DFT results

compound  symmetry  theory  remark  result
Be(0001) deposited on CaS(100)  -  r2SCAN+rVV10  -  shortest nearest-neighbour distance across the interface 2.14 Å; interface dipole (ID) 1.54 eV
hexagonal YSi₂(101̄0) deposited on SrTiO₃(100), fit 4  -  r2SCAN+rVV10  -  shortest nearest-neighbour distance across the interface 1.70 Å; interface dipole (ID) 0.530 eV
P63/mmc TaS2(0001) on R-3m CdCl2(0001)  -  r2SCAN+rVV10  -  shortest nearest-neighbour distance across the interface 3.46 Å; interface dipole (ID) 0.0956 eV
Ir(111)/ZnO(101̄0) (wurtzite structure) stack  -  r2SCAN+rVV10  this method failed a lab check: a work of adhesion's change between two substrates  W_sep 1.70 J/m²; work of adhesion (limited to the metal's work of cohesion) 1.70 J/m²; angle of contact 115 deg
MgCl₂(0001) deposited on Si₃Ge(112) [diamond structure (110)]  -  r2SCAN+rVV10  -  W_sep 0.166 J/m²; shortest nearest-neighbour distance across the interface 3.51 Å; interface dipole (ID) -0.157 eV
SnO₂(101) on SrGa₄O₇(100)  -  r2SCAN+rVV10 with HSE06 band edges  -  barrier height for holes going from SnO₂ to SrGa₄O₇ -0.578 eV; barrier height for electrons going from SrGa₄O₇ to SnO₂ -2.10 eV
MgS(100) on CdP₂(100), fit 2  -  r2SCAN+rVV10 with HSE06 band edges  -  barrier height for holes going from MgS to CdP₂ -1.48 eV; barrier height for electrons going from CdP₂ to MgS 0.235 eV
LaGa₂(0001) on cubic C(100), fit 4  -  r2SCAN+rVV10 with HSE06 band edges  this method failed a lab check: a barrier's change between two metals on one substrate  electron Schottky barrier 4.45 eV; hole Schottky barrier 0.859 eV
P6/mmm FeSn(0001) on P63mc GaN(10-10)  -  r2SCAN+rVV10  this method failed a lab check: work of separation  W_sep 2.09 J/m²
Hf3Ta5C4  Pmc21  DFT (r2SCAN)  -  calculated E_g 0.00 eV
PbSe(100) deposited on hexagonal MoTe₂(0001), fit 2  -  r2SCAN+rVV10  -  W_sep 0.387 J/m²; shortest nearest-neighbour distance across the interface 3.77 Å; interface dipole (ID) -0.0431 eV
NaCl(100) deposited on K₂MgH₄(001), fit 2  -  r2SCAN+rVV10  -  W_sep 0.167 J/m²; shortest nearest-neighbour distance across the interface 2.67 Å; interface dipole (ID) -0.0604 eV
MgCl₂(0001) deposited on ZnO(101̄0)  -  r2SCAN+rVV10  -  W_sep 0.320 J/m²; shortest nearest-neighbour distance across the interface 3.18 Å; interface dipole (ID) -0.268 eV
Fm-3m Pd(111) on P21/c MoO2(100), fit 3  -  r2SCAN+rVV10  -  W_sep 1.96 J/m²; shortest nearest-neighbour distance across the interface 2.04 Å; Φ(Pd) − Φ(MoO₂) 0.965 eV
SnS₂(0001) on 6H SiC(101̄0), fit 3  -  r2SCAN+rVV10 with HSE06 band edges  -  barrier height for holes going from SnS₂ to SiC -0.397 eV; barrier height for electrons going from SiC to SnS₂ -1.03 eV
In₀.₅Ga₀.₅As₀.₀₆₂₅Sb₀.₉₃₇₅–In₀.₁₂₅Al₀.₈₇₅As₀.₄₃₇₅Sb₀.₅₆₂₅ heterointerface on In₀.₁₂₅Al₀.₈₇₅Sb(001)  -  HSE06+SOC  -  barrier height for electrons going from In₀.₅Ga₀.₅As₀.₀₆₂₅Sb₀.₉₃₇₅ to In₀.₁₂₅Al₀.₈₇₅As₀.₄₃₇₅Sb₀.₅₆₂₅ 0.465 eV; barrier height for holes going from In₀.₅Ga₀.₅As₀.₀₆₂₅Sb₀.₉₃₇₅ to In₀.₁₂₅Al₀.₈₇₅As₀.₄₃₇₅Sb₀.₅₆₂₅ 0.474 eV; calculated bandgap of In₀.₅Ga₀.₅As₀.₀₆₂₅Sb₀.₉₃₇₅ 0.239 eV; calculated bandgap of In₀.₁₂₅Al₀.₈₇₅As₀.₄₃₇₅Sb₀.₅₆₂₅ 1.18 eV
hexagonal GaN(112̄0) deposited on ZnO(112̄0), fit 2  -  r2SCAN+rVV10  -  W_sep 3.44 J/m²; shortest nearest-neighbour distance across the interface 1.93 Å; interface dipole (ID) 0.152 eV
CaF₂(111) on ZrMo₂O₈(201̄)  -  r2SCAN+rVV10 with HSE06 band edges  -  barrier height for holes going from CaF₂ to ZrMo₂O₈ -1.38 eV; barrier height for electrons going from ZrMo₂O₈ to CaF₂ 3.78 eV
Ga₂ZnGeP₄  #121  G0W0 with spin-orbit coupling  -  calculated E_g 1.89 eV
P63/mmc V2AlC(0001) on Fm-3m CaO(100)  -  r2SCAN+rVV10  -  shortest nearest-neighbour distance across the interface 1.95 Å; interface dipole (ID) 3.41 eV
SrF₂(111) deposited on As₂Te₃(001)  -  r2SCAN+rVV10  -  W_sep 0.264 J/m²; shortest nearest-neighbour distance across the interface 2.93 Å; interface dipole (ID) -0.158 eV
PtRhFe₅Mn  #99  DFT (r2SCAN)  -  formation energy from the elements -0.22 eV per atom
Al₂HgMg₄Te₈  #119  HSEsol  -  net magnetization 0.00 Bohr magnetons per atom
BaMg₂As₂(0001) deposited on trigonal La₂O₃(0001)  -  r2SCAN+rVV10  -  W_sep 1.06 J/m²; shortest nearest-neighbour distance across the interface 2.01 Å; interface dipole (ID) 0.648 eV